- Ga<sub>2</sub>CoSe<sub>4</sub> (P-3m1, no. 164): r2SCAN+rVV10 E<sub>form</sub> -0.6 eV per atom